Simulation summary

crystal  case  theory  remark  Bader charge on the reacting Si atom in the transition state [e]  Bader charge on the reacting O atom in the transition state [e]  Bader charge on the reacting As atom in the transition state [e]  Bader charge on the reacting H atom in the transition state [e]
amorphous SiO2 with 4.1 OH/nm²  reaction AsH3 → AsH2* + H* (with the H going to the surface's O, opening one of the surface's Si-O bonds), surface cell area 1.45 nm²  r2SCAN+rVV10  one patch of a glass that a learned potential made; the slab has a lower form  3.24  -1.58  0.05  0.52